Simulation summary

When In2MoS2 [P-3m1] is calculated with r2SCAN+rVV10, the volume per atom is 21.1 Å3/atom.
When potassium trichloride [Pnnm] is calculated with r2SCAN, the volume per atom is 29.9 Å3/atom.
We ran PBEsol on SrNi2GeSi [I4mm] and found that its volume per atom is 16.7 Å3/atom.
We ran r2SCAN+rVV10 on KTaSeF4 [Cc] and found that its volume per atom is 20.1 Å3/atom.
We ran HSE06 on NaZnP [P4/nmm] and found that its volume per atom is 18.9 Å3/atom.
We ran r2SCAN on lanthanum dioxymonocyanamide [P-3m1] and found that its volume per atom is 16.6 Å3/atom.
We ran r2SCAN on Yb2P [R-3m] and found that its volume per atom is 29.8 Å3/atom.
When LuCo2Ge2 [I4/mmm] is calculated with r2SCAN, the volume per atom is 15.0 Å3/atom.